Relaxed structures from a DFT study of interstitial Si near the interface of SiO2 on Si(001) (model 3)

They can include metastable forms and reference structures, such as a clean host or a free molecule. Learned potentials proposed many of the starting structures, and made any amorphous part.

A periodic cell (H12O138Si267), relaxed in HSE06:
417
Lattice="10.8886 10.8886 0 -10.8886 10.8886 0 0.5359 0.1607 30.0152" pbc="T T T"
O -8.046 8.187 0.183
O 2.818 8.185 0.175
O -2.571 2.707 0.293
O -2.544 13.588 0.273
Si 1.668 7.09 0.623
Si -6.93 9.311 0.648
Si -6.466 14.979 0.646
Si 3.936 9.304 0.651
Si -9.591 12.149 0.71
Si 4.416 14.999 0.659
Si 1.7 17.982 0.65
Si -3.42 7.367 0.801
Si -1.727 9.09 0.76
Si 1.292 12.167 0.753
Si -3.616 12.44 0.779
Si 7.254 12.455 0.823
Si -3.421 18.256 0.799
Si -1.73 19.981 0.767
Si -1.456 3.771 0.877
Si -1.425 14.642 0.874
Si 2.841 5.405 1.858
Si 2.849 16.302 1.891
Si -2.567 5.511 2.012
Si -5.294 8.204 1.968
Si 0.099 8.194 1.99
Si 5.587 8.199 1.96
Si -8.052 10.911 1.983
Si 2.83 10.905 1.997
Si -2.551 16.394 1.987
Si 0.104 19.086 1.988
Si -2.57 10.835 2.106
Si 8.314 10.835 2.119
Si -5.204 13.631 2.064
Si 5.672 13.652 2.089
Si 0.062 2.598 2.181
Si 0.067 13.497 2.221
Si 1.5 4.077 3.32
Si -6.652 6.766 3.289
Si 4.228 6.757 3.273
Si -6.657 12.263 3.337
Si 4.223 12.265 3.347
Si 1.502 14.978 3.345
Si -3.916 4.161 3.426
Si -1.167 6.784 3.397
Si -9.428 9.563 3.358
Si -4.035 9.568 3.418
Si 1.456 9.556 3.365
Si 6.845 9.56 3.419
Si -3.906 15.041 3.4
Si -1.166 17.67 3.389
Si -1.25 12.144 3.537
Si 9.642 12.151 3.532
Si 2.856 8.144 4.647
Si -8.035 8.151 4.65
Si 0.172 5.42 4.741
Si -5.333 5.469 4.746
Si -2.604 8.167 4.699
Si -8.027 13.62 4.697
Si 2.856 13.62 4.709
Si -5.326 16.35 4.726
Si -2.607 19.047 4.695
Si -2.597 2.731 4.768
Si 0.147 10.837 4.831
Si -5.352 10.924 4.772
Si 5.532 10.922 4.773
Si -2.596 13.62 4.763
Si 0.166 16.318 4.751
Si 0.148 21.727 4.827
Si -1.209 4.072 6.098
Si -3.961 6.828 6.082
Si 1.521 6.808 6.068
Si -6.713 9.516 6.064
Si -1.26 9.494 6.116
Si 4.172 9.514 6.066
Si -9.384 12.26 6.09
Si -3.975 12.28 6.111
Si 1.498 12.262 6.097
Si 6.909 12.275 6.113
Si -6.678 14.98 6.075
Si -1.21 14.959 6.1
Si 4.202 14.981 6.083
Si -3.96 17.706 6.082
Si 1.518 17.701 6.072
Si -1.262 20.377 6.112
Si -2.599 5.444 7.417
Si 2.862 5.453 7.445
Si 0.128 8.143 7.431
Si -5.335 8.183 7.435
Si 5.555 8.18 7.434
Si -8.051 10.88 7.438
Si 2.832 10.882 7.439
Si 8.277 10.89 7.449
Si -2.594 16.325 7.427
Si 0.122 19.025 7.437
Si 0.135 2.708 7.459
Si -2.607 10.898 7.451
Si -5.327 13.635 7.453
Si 0.131 13.601 7.468
Si 5.55 13.63 7.452
Si 2.851 16.341 7.452
Si 1.497 4.079 8.789
Si -1.238 6.792 8.772
Si 4.213 6.819 8.816
Si 1.459 9.53 8.791
Si 6.899 9.545 8.804
Si -3.987 9.55 8.796
Si -1.247 12.249 8.826
Si 9.64 12.244 8.814
Si -6.692 12.259 8.771
Si 4.183 12.262 8.781
Si -3.951 14.981 8.806
Si 1.49 14.97 8.806
Si 6.925 14.987 8.787
Si -1.232 17.667 8.792
Si 4.209 17.706 8.811
Si 1.463 20.408 8.785
Si 0.112 5.426 10.117
Si 8.271 8.144 10.113
Si -2.613 8.158 10.104
Si -5.348 10.93 10.141
Si 5.53 10.931 10.145
Si -8.026 13.612 10.146
Si 2.823 8.188 10.155
Si 0.114 10.88 10.176
Si -2.61 13.62 10.188
Si 2.848 13.612 10.168
Si 8.266 13.626 10.155
Si -5.302 16.342 10.165
Si 0.121 16.309 10.16
Si 5.574 16.336 10.158
Si 2.825 19.065 10.158
Si 0.113 21.754 10.157
Si 1.497 1.352 11.476
Si -1.247 4.099 11.494
Si 4.229 4.083 11.511
Si -3.943 6.809 11.494
Si 1.462 6.775 11.468
Si 6.945 6.81 11.527
Si -1.284 9.503 11.484
Si 9.611 9.487 11.475
Si -6.714 9.582 11.486
Si 4.163 9.591 11.501
Si -4.021 12.282 11.532
Si 1.484 12.255 11.523
Si 6.86 12.304 11.512
Si -1.233 14.976 11.546
Si 4.218 14.976 11.525
Si 1.489 17.66 11.509
Si 0.133 2.719 12.787
Si 2.853 5.447 12.824
Si 0.043 8.077 12.803
Si -5.327 8.209 12.768
Si 5.546 8.221 12.791
Si -2.681 10.855 12.813
Si 8.206 10.866 12.759
Si 0.057 18.968 12.822
Si -2.595 5.452 12.884
Si -8.058 10.92 12.895
Si 2.821 10.925 12.929
Si 0.137 13.609 12.885
Si -2.588 16.336 12.921
Si 2.878 16.329 12.893
Si -5.342 13.654 12.96
Si 5.541 13.664 12.965
Si 9.593 12.228 14.015
Si 4.191 6.886 14.13
Si 1.392 9.436 14.09
Si -1.325 12.224 14.11
Si 1.421 20.341 14.09
Si 1.498 4.061 14.151
Si -4.026 9.504 14.205
Si 6.865 9.566 14.181
Si 4.272 17.773 14.164
Si -1.261 6.782 14.297
Si -6.721 12.286 14.324
Si -3.954 15.036 14.329
Si 1.522 14.962 14.26
Si 6.946 15.054 14.31
Si -1.238 17.668 14.326
Si 4.175 12.302 14.352
Si 10.86 10.772 15.329
Si -0.033 10.734 15.377
Si 5.649 5.741 15.549
Si 2.772 8.182 15.483
Si 8.226 8.228 15.539
Si 8.359 13.564 15.481
Si 2.811 19.065 15.463
Si 2.973 2.972 15.645
Si 0.171 5.374 15.552
Si -5.141 5.766 15.629
Si -2.664 8.182 15.612
Si -5.351 10.864 15.603
Si 5.559 10.903 15.634
Si -2.57 13.569 15.588
Si 3.025 13.856 15.742
Si 0.171 16.289 15.668
O 1.096 11.677 16.1
O 0.993 0.805 16.21
Si -0.808 3.624 16.753
Si 4.104 4.614 16.792
Si 1.726 6.58 16.84
Si 3.978 9.633 16.846
Si 9.377 9.777 16.809
Si -0.789 14.492 16.828
Si 4.199 15.52 16.838
Si -6.902 9.611 16.859
Si -1.537 9.749 16.882
Si -3.725 11.983 16.899
Si 7.244 12.046 16.869
Si 1.806 17.495 16.877
Si 6.811 7.152 17.01
O 2.305 2.623 17.149
Si -3.997 7.13 17.244
Si 0.827 12.837 17.199
O 2.333 13.455 17.226
Si 0.811 2.009 17.272
O 2.937 5.618 17.366
O -2.608 10.887 17.402
O 8.348 10.934 17.37
O 3.003 16.506 17.396
H -7.813 10.552 17.563
H 3.081 10.574 17.566
Si -2.729 16.409 17.994
H -1.241 4.04 18.097
O -6.153 14.727 18.07
O 4.996 14.901 18.114
O -0.77 20.002 18.109
O 1.018 7.234 18.151
O -0.962 8.99 18.217
O -4.414 12.705 18.19
O 6.734 12.898 18.165
O 1.227 18.254 18.199
Si 5.389 8.534 18.295
H -1.055 14.611 18.287
Si -5.528 8.537 18.375
O 0.3 12.09 18.538
O -3.627 15.174 18.613
O 0.451 1.347 18.707
Si -4.84 14.15 18.786
O -3.363 4.454 18.893
O -1.355 6.435 18.941
Si -0.312 7.684 18.932
Si 6.288 14.291 18.85
Si -2.927 6.014 19.12
O 6.062 9.817 19.098
Si 0.2 19.132 19.052
O -4.96 9.834 19.228
O -6.087 7.503 19.532
O 4.815 7.559 19.487
Si -2.132 17.43 19.94
O -0.712 18.162 19.984
Si 0.009 12.116 20.12
O 0.997 20.038 20.117
Si 0.131 1.67 20.255
O -5.177 13.991 20.347
O 5.815 13.985 20.347
O 0.119 8.135 20.425
O 0.639 3.159 20.545
O -1.58 12.077 20.493
Si 5.872 10.396 20.603
O 9.434 12.409 20.578
O -3.18 6.301 20.713
Si -5.282 10.413 20.711
O 0.661 10.764 20.738
O 4.793 11.59 20.745
O 0.662 13.47 20.676
O -6.304 11.662 20.782
O 3.256 13.698 21.032
Si -6.303 7.656 21.134
Si 4.875 7.673 21.1
O 7.28 10.963 21.098
O 3.189 2.967 21.157
O -9.989 11.488 21.22
Si 4.75 13.143 21.21
O 1.874 5.281 21.334
O -3.891 10.925 21.331
Si -6.241 13.207 21.269
Si -0.009 9.435 21.377
O 9.694 9.939 21.392
O 1.655 15.794 21.378
O -2.45 16.909 21.427
Si 0.437 20.836 21.409
O 5.39 9.149 21.519
O -5.977 9.195 21.536
Si 8.776 11.272 21.534
O 3.066 18.109 21.453
Si 1.788 3.671 21.552
O -1.589 9.717 21.617
Si -2.332 11.154 21.605
Si 1.801 14.173 21.566
O 5.877 6.561 21.701
O 3.387 7.455 21.675
O -5.341 6.701 22.007
Si -3.856 6.095 22.175
Si 2.329 16.945 22.291
Si 2.581 6.266 22.391
Si -3.713 16.872 22.452
O -3.918 4.536 22.627
O 5.257 13.341 22.735
O 0.713 9.18 22.788
O -5.676 13.326 22.781
O 0.92 20.196 22.801
O -3.916 15.341 22.888
O 1.279 3.266 23.025
O -2.18 11.853 23.049
O 8.777 11.748 23.066
O 1.515 13.691 23.076
O 3.641 5.323 23.175
O 3.442 16.156 23.151
O 1.263 17.634 23.285
O -3.101 6.912 23.358
O 1.561 6.833 23.494
Si 6.217 14.34 23.573
Si -4.749 14.242 23.732
O -3.376 17.822 23.714
H 1.752 3.541 23.815
H 1.959 14.106 23.819
Si 0.634 19.004 23.861
Si 0.708 8.109 23.988
O -0.941 18.744 24.067
O -0.783 7.629 24.302
O 7.247 13.415 24.402
Si -2.779 12.019 24.531
Si 8.124 12.061 24.498
O -3.761 13.297 24.573
O 5.318 15.162 24.639
Si 3.934 5.088 24.734
Si -2.248 7.144 24.713
Si 3.927 15.967 24.664
O -5.658 15.035 24.802
Si -2.242 18.171 24.816
O -3.611 10.681 24.93
O 7.219 10.787 24.969
O 2.646 4.289 25.318
O 1.346 8.756 25.303
O 2.743 15.076 25.327
O 1.276 19.409 25.277
O 4.162 6.516 25.426
O 4.101 17.404 25.357
O -2.139 5.737 25.521
O -1.541 12.31 25.526
O 9.35 12.317 25.516
O -1.923 16.784 25.595
O -2.887 8.277 25.695
O 8.104 8.43 25.826
O -5.406 8.769 25.755
O 5.543 8.778 25.797
H -8.137 10.521 25.755
H 2.905 10.643 25.931
Si -3.953 9.473 25.954
Si 6.955 9.563 26.004
O 0.77 2.669 26.194
O 0.779 13.544 26.175
Si -6.333 7.622 26.442
Si 2.098 20.258 26.387
Si 4.605 7.645 26.493
Si 2.192 9.481 26.47
Si 2.034 3.568 26.632
Si 2.045 14.432 26.631
Si -0.722 2.206 26.661
Si -0.714 13.105 26.655
O -1.529 3.568 27.028
Si -1.906 5.148 27.009
O -7.656 8.367 27.005
O 3.281 8.398 27.039
O -1.487 14.498 27.002
Si -1.839 16.085 27.05
O -7.709 13.529 27.282
O -3.942 10.149 27.436
O 3.136 13.495 27.354
O 5.309 15.031 27.443
O 6.954 10.212 27.487
O -5.532 15.036 27.466
O 1.084 20.801 27.53
O -5.503 6.816 27.586
O 5.415 6.836 27.649
O 1.167 9.984 27.62
O 1.635 15.64 27.607
O 1.638 4.733 27.663
O -0.689 5.992 27.698
O -3.276 5.358 27.833
O -5.495 12.319 27.768
O 5.379 12.336 27.787
O -3.251 16.274 27.799
O -0.676 16.897 27.845
O 10.355 12.031 27.873
O -0.53 12.054 27.881
Si -6.284 13.707 28.019
Si 4.576 13.71 28.044
Si -4.817 16.327 28.15
Si 6.035 16.32 28.129
Si -4.71 11.099 28.503
Si 6.152 11.128 28.546
Si 0.579 5.512 28.593
Si 11.038 10.727 28.568
Si 0.152 10.764 28.605
Si 0.635 16.374 28.633
O -0.943 9.717 29.196
O 9.939 9.715 29.205
O 1.383 6.714 29.311
O -5.757 10.178 29.327
O 5.096 10.188 29.334
O 1.456 17.566 29.338
H -3.171 7.274 29.388
H -3.167 18.18 29.381
O -3.644 11.802 29.486
O 7.197 11.822 29.547
O -6.485 14.01 29.599
O 4.399 14.021 29.622
H 2.374 2.365 29.745
O 0.002 4.467 29.665
O 0.106 15.287 29.691
O 5.797 16.222 29.734
H 2.377 13.246 29.771
O -5.041 16.198 29.754
O -9.894 11.201 29.857
O 0.919 11.248 29.937
